Formula & Space group & System & Method & Remark & Volume per atom [A^3/atom] \\
\hline
Hg7S5Te2 & #160 & - & DFT (PBEsol) & - & 27.8 \\
InSn & #123 & uniaxial [100] strain of -2% & optPBE-vdW & doubtful: the k-mesh, or the interpolation on it, may be too coarse & 28.3 \\
FeMo2Mn & #216 & - & MS2 & doubtful & 13.6 \\
wurtzite SiGe & P63mc & at 3 GPa & DFT (PBEsol) & - & 20.5 \\
CaPbF4 & #123 & - & optPBE-vdW & - & 15.9 \\
ZrNbC2 & #166 & - & r2SCAN meta-GGA & - & 12.1 \\
TiClI3 & #186 & - & MACE-MPA-0+D3(BJ) (machine-learned potential) & - & 40.7 \\
Zn5S2Se3 & R3m & - & BLYP+D3 & - & 21.4 \\